Calculated properties

bismuth orthoborate in P2_13, #198 / DFT-r2SCAN / mass density 3.94 g/cm3 / signed distance to the hull of all other phases (positive above) 96 meV/atom / E_coh 5.29 eV/atom
In5La3O12 in Ia-3d, #230 / DFT-r2SCAN / mass density 6.58 g/cm3 / signed distance to the hull of all other phases (positive above) 46 meV/atom / E_coh 5.41 eV/atom
KCu2PS4 in Pmn21 / DFT-r2SCAN / mass density 2.89 g/cm3 / signed distance to the hull of all other phases (positive above) 65 meV/atom / E_coh 3.56 eV/atom
Cs2Ge3S12Sc12 in C2/m, #12 / DFT-r2SCAN / mass density 3.62 g/cm3 / signed distance to the hull of all other phases (positive above) 2 meV/atom / E_coh 5.22 eV/atom / D(EF) 0.14 per eV per atom
OZr3 in C2/m, #12 / DFT-r2SCAN / mass density 6.71 g/cm3 / signed distance to the hull of all other phases (positive above) 114 meV/atom / E_coh 6.38 eV/atom / D(EF) 0.68 per eV per atom
perovskite lanthanum yttrium oxide / r2SCAN+rVV10 / mass density 6.05 g/cm3 / signed distance to the hull of all other phases (positive above) 12 meV/atom / E_coh 7.24 eV/atom
AlGeMgO6Y in C2/c, #15 / DFT-r2SCAN / mass density 4.64 g/cm3 / signed distance to the hull of all other phases (positive above) 33 meV/atom / E_coh 6.02 eV/atom
Ba5Sb3 in P6_3/mcm, #193 / r2SCAN+rVV10 / mass density 5.15 g/cm3 / signed distance to the hull of all other phases (positive above) -38 meV/atom / E_coh 3.70 eV/atom; vs experiment: density 5.25 g/cm³ (Mn5Si3 type, X-ray diffraction)
ZnTcO3F3 in R3 / r2SCAN+rVV10 / mass density 4.65 g/cm3 / signed distance to the hull of all other phases (positive above) 4 meV/atom / E_coh 4.43 eV/atom
NaTi7V7O24(SO4) in P1 / r2SCAN+U / mass density 3.66 g/cm3 / signed distance to the hull of all other phases (positive above) 116 meV/atom
Al3LiSe14Y6 in P3, #143 / DFT-r2SCAN / mass density 5.06 g/cm3 / signed distance to the hull of all other phases (positive above) 32 meV/atom / E_coh 4.78 eV/atom
CCo3O5 in Amm2, #38 / r2SCAN+rVV10 / mass density 4.20 g/cm3 / signed distance to the hull of all other phases (positive above) 298 meV/atom / E_coh 5.16 eV/atom
CaNi4Sr2 in R-3m, #166 / r2SCAN+rVV10 / mass density 4.60 g/cm3 / signed distance to the hull of all other phases (positive above) 64 meV/atom / E_coh 3.68 eV/atom / D(EF) 0.54 per eV per atom
Ga4HfTa2 in I4/mmm, #139 / DFT-r2SCAN / mass density 11.60 g/cm3 / signed distance to the hull of all other phases (positive above) 46 meV/atom / E_coh 5.15 eV/atom / D(EF) 0.22 per eV per atom
GdIn7Se19S in P21 / r2SCAN+rVV10 / mass density 5.22 g/cm3 / signed distance to the hull of all other phases (positive above) 85 meV/atom / E_coh 3.30 eV/atom
BFe2Mn2Sb2 in I4/m, #87 / DFT-r2SCAN / mass density 7.66 g/cm3 / signed distance to the hull of all other phases (positive above) 146 meV/atom / E_coh 3.96 eV/atom / D(EF) 0.49 per eV per atom
BaSnZr6 in Cmcm, #63 / DFT-r2SCAN / mass density 6.13 g/cm3 / signed distance to the hull of all other phases (positive above) 91 meV/atom / E_coh 5.09 eV/atom / D(EF) 1.08 per eV per atom
In2N3Ti4 in P-3m1, #164 / DFT-r2SCAN / mass density 6.54 g/cm3 / signed distance to the hull of all other phases (positive above) 55 meV/atom / E_coh 5.57 eV/atom / D(EF) 0.44 per eV per atom
rutile titania in P4_2/mnm, #136 / r2SCAN+U / mass density 4.23 g/cm3 / signed distance to the hull of all other phases (positive above) 8 meV/atom; vs experiment: density 4.23 g/cm³ (rutile, from specific gravity)
LiScU2O4Cl8 in C2 / r2SCAN+rVV10 / mass density 3.92 g/cm3 / signed distance to the hull of all other phases (positive above) 30 meV/atom / E_coh 5.00 eV/atom
ThRh2As in Pnma / DFT-r2SCAN / mass density 11.51 g/cm3 / signed distance to the hull of all other phases (positive above) 52 meV/atom / E_coh 5.93 eV/atom / D(EF) 0.54 per eV per atom
La6MoO12 in R-3, #148 / DFT-r2SCAN / mass density 6.13 g/cm3 / signed distance to the hull of all other phases (positive above) 6 meV/atom / E_coh 6.76 eV/atom
MnGa(PO4)2 in P-1 / r2SCAN+U / mass density 4.10 g/cm3 / signed distance to the hull of all other phases (positive above) 20 meV/atom
GeMg2N4Sn in Pmn2_1, #31 / r2SCAN+rVV10 / mass density 4.85 g/cm3 / signed distance to the hull of all other phases (positive above) 18 meV/atom / E_coh 4.44 eV/atom
Ta2CAs2 in P-3m1 / DFT-r2SCAN / mass density 9.98 g/cm3 / signed distance to the hull of all other phases (positive above) 192 meV/atom / E_coh 6.26 eV/atom / D(EF) 0.49 per eV per atom
AlOs2Re2V3 in I4/mmm, #139 / DFT-r2SCAN / mass density 14.15 g/cm3 / signed distance to the hull of all other phases (positive above) 42 meV/atom / E_coh 6.58 eV/atom / D(EF) 0.29 per eV per atom
Hf21Se6Te8 in Imm2, #44 / r2SCAN+rVV10 / mass density 10.82 g/cm3 / signed distance to the hull of all other phases (positive above) 25 meV/atom / E_coh 5.91 eV/atom / D(EF) 0.35 per eV per atom
ordered Mg0.75Zn0.25S in P-43m, #215 / DFT-r2SCAN / mass density 2.53 g/cm3 / signed distance to the hull of all other phases (positive above) 35 meV/atom / E_coh 3.77 eV/atom
barium germanate in P2_12_12_1, #19 / DFT-r2SCAN / mass density 5.02 g/cm3 / signed distance to the hull of all other phases (positive above) 15 meV/atom / E_coh 5.37 eV/atom; vs experiment: BaGeO3 (hexagonal): density 4.73 g/cm³
Al6Cu6Y in Immm, #71 / DFT-r2SCAN / mass density 5.66 g/cm3 / signed distance to the hull of all other phases (positive above) 4 meV/atom / E_coh 4.16 eV/atom / D(EF) 0.23 per eV per atom
AlFe3Pt4 in P4/mmm, #123 / DFT-r2SCAN / mass density 14.41 g/cm3 / signed distance to the hull of all other phases (positive above) 16 meV/atom / E_coh 5.56 eV/atom / D(EF) 0.45 per eV per atom
Rh3Y in R-3m, #166 / DFT-r2SCAN / mass density 9.64 g/cm3 / signed distance to the hull of all other phases (positive above) 6 meV/atom / E_coh 5.69 eV/atom / D(EF) 0.91 per eV per atom